When polar orthorhombic Hf<sub>0.5</sub>Zr<sub>0.5</sub>O<sub>2</sub> (space group Pca2_1) with 6.25% of the cations replaced by Ba and 6.25% by W (no applied stress, Hf<sub>14</sub>Zr<sub>14</sub>Ba<sub>2</sub>W<sub>2</sub>O<sub>64</sub> quasirandom supercell (one configuration), homogeneous reversal via polar-spacer layer interchange) is calculated with HSE06 on r2SCAN+rVV10 geometries (remark: not checked against measurements), the switching barrier is 17.6 meV per formula unit.
We ran DFT (PBEsol) on magnesium- and hafnium-codoped wurtzite AlN, with 8.33% and 8.33% of cation sites occupied, respectively ((0001) film, +3% biaxial strain, Al<sub>40</sub>Mg<sub>4</sub>Hf<sub>4</sub>N<sub>48</sub> SQS cell, homogeneous polarization switching via the h-BN-like structure) (remark: not checked against measurements) and found that its switching barrier is 106.3 meV per formula unit, its energy of the reversed state relative to the start, with the dopants left in place is 0.4 meV per formula unit and its spontaneous polarization (half the charge switched along c) is 104.8 μC/cm².
We ran DFT (r2SCAN) on polar orthorhombic (Pca21) HfO<sub>2</sub> with N on 3.12% of the anion sites and F on 3.12% of the anion sites (zero stress, Hf<sub>32</sub>O<sub>60</sub>N<sub>2</sub>F<sub>2</sub> supercell, homogeneous switching with the polar and spacer layers exchanging roles) (remark: not checked against measurements; another path to the same state is lower) and found that its switching barrier is 85.2 meV per formula unit.
We ran DFT-LDA on polar orthorhombic HfO<sub>2</sub> (space group Pca2_1) with 6.25% of the cations replaced by Ba and 12.5% by Nb (no applied stress, Hf<sub>26</sub>Nb<sub>4</sub>Ba<sub>2</sub>O<sub>64</sub> quasirandom supercell (one configuration), homogeneous reversal via polar-spacer layer interchange) (remark: not checked against measurements) and found that its switching barrier is 104.5 meV per formula unit, its energy of the reversed state relative to the start, with the dopants left in place is -0.2 meV per formula unit and its spontaneous polarization (half the charge switched along c) is 52.9 μC/cm².
We ran HSE06 on r2SCAN+rVV10 geometries on polar orthorhombic HfO<sub>2</sub> (space group Pca2_1) with 6.25% of the cations replaced by Sr and 6.25% by W (stress-free, single Hf<sub>28</sub>Sr<sub>2</sub>W<sub>2</sub>O<sub>64</sub> special quasirandom structure, collective polarization reversal through the Pbcm intermediate with oxygen crossing the cation planes) (remark: not checked against measurements) and found that its switching barrier is 169.8 meV per formula unit.
When magnesium- and zirconium-codoped wurtzite AlN, with 8.33% and 8.33% of cation sites occupied, respectively ((0001) film, +3% biaxial strain, Al<sub>40</sub>Mg<sub>4</sub>Zr<sub>4</sub>N<sub>48</sub> SQS cell, homogeneous polarization switching via the h-BN-like structure) is calculated with DFT-LDA (remark: not checked against measurements), the switching barrier is 104.0 meV per formula unit, the energy of the reversed state relative to the start, with the dopants left in place is -0.9 meV per formula unit and the spontaneous polarization (half the charge switched along c) is 105.2 μC/cm².
When polar orthorhombic (Pca21) ZrO2 with Ce on 6.25% of the cation sites ((111) film at +1% biaxial strain, one quasi-random Zr30Ce2O64 cell, uniform polarization reversal through the tetragonal structure) is calculated with r2SCAN+rVV10 (remark: not checked against measurements), the switching barrier is 28.5 meV per formula unit, the energy of the reversed state relative to the start, with the dopants left in place is 0.2 meV per formula unit, the spontaneous polarization (half the charge switched along c) is 48.3 μC/cm² and the spontaneous polarization (normal to the film) is 27.8 μC/cm².
When strontium- and titanium-codoped wurtzite AlN, with 4.17% and 4.17% of cation sites occupied, respectively (0 GPa, one Al<sub>44</sub>Sr<sub>2</sub>Ti<sub>2</sub>N<sub>48</sub> quasirandom supercell, spatially uniform +P to −P switching through P6_3/mmc) is calculated with HSE06 on r2SCAN+rVV10 geometries (remark: not checked against measurements), the switching barrier is 237.0 meV per formula unit.
We ran DFT (r2SCAN) on wurtzite Al<sub>0.67</sub>Sc<sub>0.33</sub>N containing 16.7 at.% yttrium relative to total cations ((0001) film, +2% biaxial strain, Al<sub>24</sub>Sc<sub>16</sub>Y<sub>8</sub>N<sub>48</sub> SQS cell, homogeneous polarization switching via the h-BN-like structure) (remark: not checked against measurements) and found that its switching barrier is 106.3 meV per formula unit and its energy of the reversed state relative to the start, with the dopants left in place is 0.1 meV per formula unit.
When polar orthorhombic HfO<sub>2</sub> (space group Pca2_1) with 9.38% of the cations replaced by Y and 9.38% by V (unstressed, one Hf<sub>26</sub>Y<sub>3</sub>V<sub>3</sub>O<sub>64</sub> SQS, +P to −P along the lowest unconstrained path located, 32 f.u. switched) is calculated with DFT (r2SCAN) (remark: not checked against measurements; the path passes a structure below both polar states), the switching barrier is 21.3 meV per formula unit.
We ran DFT (r2SCAN) on polar orthorhombic (Pca21) Hf0.5Zr0.5O2 with Sn on 6.25% of the cation sites ((001) film at +2% biaxial strain, one quasi-random Hf15Zr15Sn2O64 cell, lowest unconstrained path found for polarization reversal in 32 formula units) (remark: not checked against measurements; the path passes a structure below both polar states; its saddle is one of uniform reversal) and found that its switching barrier is 4.6 meV per formula unit.
We ran r2SCAN+rVV10 on polar orthorhombic (Pca21) ZrO2 with Ga on 6.25% of the cation sites and compensating vacancies on 1.56% of the O sites ((001) film at +2% biaxial strain, one quasi-random Zr30Ga2O63 cell, lowest unconstrained path found for polarization reversal in 32 formula units) (remark: not checked against measurements) and found that its switching barrier is 48.3 meV per formula unit.
When HfO<sub>2</sub>:La (Pca2₁, 6.25% cation-site substitution, 1.56% of O sites vacant for charge balance) ((111) film, -1% biaxial strain, Hf<sub>30</sub>La<sub>2</sub>O<sub>63</sub> SQS cell, homogeneous polarization switching with polar and spacer layers interchanged) is calculated with HSE06 on r2SCAN+rVV10 geometries (remark: not checked against measurements), the switching barrier is 60.9 meV per formula unit.
We ran r2SCAN+rVV10 on polar orthorhombic HfO<sub>2</sub> (space group Pca2_1) with 6.25% of the cations replaced by Sr and 6.25% by Mo (stress-free, single Hf<sub>28</sub>Sr<sub>2</sub>Mo<sub>2</sub>O<sub>64</sub> special quasirandom structure, collective polarization reversal through the Pbcm intermediate with oxygen crossing the cation planes) (remark: not checked against measurements) and found that its switching barrier is 137.5 meV per formula unit, its energy of the reversed state relative to the start, with the dopants left in place is 3.8 meV per formula unit and its spontaneous polarization (half the charge switched along c) is 68.6 μC/cm².
When sulfur-substituted Zn<sub>0.67</sub>Mg<sub>0.33</sub>O in the wurtzite structure at an anion-site concentration of 2.08% (unstressed, one Zn<sub>32</sub>Mg<sub>16</sub>O<sub>47</sub>S SQS, +P to −P along the lowest unconstrained path located, 48 f.u. switched) is calculated with DFT-LDA (remark: not checked against measurements; its saddle is one of uniform reversal), the switching barrier is 67.0 meV per formula unit.
When polar orthorhombic (Pca21) HfO2 with Ce on 12.5% of the cation sites ((111) film at -2% biaxial strain, one quasi-random Hf28Ce4O64 cell, uniform polarization reversal with the polar and spacer layers swapping roles) is calculated with HSE06 on r2SCAN+rVV10 geometries (remark: not checked against measurements), the switching barrier is 30.3 meV per formula unit.
When polar orthorhombic ZrO<sub>2</sub> (space group Pca2_1) with 3.12% of the cations replaced by Ca and 6.25% by Nb (zero stress, single Zr<sub>29</sub>Nb<sub>2</sub>CaO<sub>64</sub> SQS, homogeneous polarization switching via the tetragonal phase) is calculated with HSE06 on r2SCAN+rVV10 geometries (remark: not checked against measurements), the switching barrier is 33.9 meV per formula unit.
When polar orthorhombic (Pca21) HfO2 with Y on 6.25% of the cation sites, Gd on 6.25% of the cation sites and compensating vacancies on 3.12% of the O sites (stress-free, one quasi-random Hf28Y2Gd2O62 cell, lowest unconstrained path found for polarization reversal in 32 formula units) is calculated with r2SCAN+rVV10 (remark: not checked against measurements), the switching barrier is 37.5 meV per formula unit.
When polar orthorhombic (Pca21) Hf0.5Zr0.5O2 ((011) film at +1% biaxial strain, one quasi-random Hf16Zr16O64 cell, uniform polarization reversal with the polar and spacer layers swapping roles) is calculated with DFT (PBEsol) (remark: not checked against measurements), the switching barrier is 63.2 meV per formula unit and the spontaneous polarization (half the charge switched along c) is 52.1 μC/cm².
When the polar Pca2₁ phase of HfO<sub>2</sub> with 12.5 cat.% Ti ((111) film with ε<sub>xx</sub> = ε<sub>yy</sub> = +2% in the film plane, one Hf<sub>28</sub>Ti<sub>4</sub>O<sub>64</sub> SQS supercell, homogeneous reversal via space group Pbcm, O atoms traversing the cation planes) is calculated with DFT (PBEsol) (remark: not checked against measurements), the switching barrier is 157.4 meV per formula unit, the energy of the reversed state relative to the start, with the dopants left in place is 5.6 meV per formula unit and the spontaneous polarization (half the charge switched along c) is 78.3 μC/cm².
When gallium- and lutetium-codoped wurtzite AlN, with 16.7% and 16.7% of cation sites occupied, respectively (0 GPa, one Al<sub>32</sub>Ga<sub>8</sub>Lu<sub>8</sub>N<sub>48</sub> quasirandom supercell, spatially uniform +P to −P switching through P6_3/mmc) is calculated with r2SCAN+rVV10 (remark: not checked against measurements), the switching barrier is 237.1 meV per formula unit, the energy of the reversed state relative to the start, with the dopants left in place is 0.5 meV per formula unit and the spontaneous polarization (half the charge switched along c) is 122.8 μC/cm².
When wurtzite ZnO containing 8.33 at.% calcium relative to total cations ((0001) film, +2% biaxial strain, one Zn<sub>44</sub>Ca<sub>4</sub>O<sub>48</sub> SQS, lowest-barrier unconstrained switching path found, 48 f.u.) is calculated with r2SCAN+rVV10 (remark: not checked against measurements), the switching barrier is 47.4 meV per formula unit.
When La- and H-doped o-HfO<sub>2</sub> (Pca2₁), La on 6.25% of cation sites and H on 3.12% of anion sites (zero stress, single Hf<sub>30</sub>La<sub>2</sub>O<sub>62</sub>H<sub>2</sub> SQS, homogeneous polarization switching via the tetragonal phase) is calculated with r2SCAN+rVV10 (remark: not checked against measurements; the tetragonal structure is distorted), the switching barrier is 86.4 meV per formula unit, the energy of the reversed state relative to the start, with the dopants left in place is 41.1 meV per formula unit and the spontaneous polarization (half the charge switched along c) is 48.6 μC/cm².
When calcium- and niobium-codoped wurtzite GaN, with 25% and 12.5% of cation sites occupied, respectively (0 GPa, one Ga<sub>30</sub>Ca<sub>12</sub>Nb<sub>6</sub>N<sub>48</sub> quasirandom supercell, spatially uniform +P to −P switching through P6_3/mmc) is calculated with HSE06 on r2SCAN+rVV10 geometries (remark: not checked against measurements), the switching barrier is 230.4 meV per formula unit.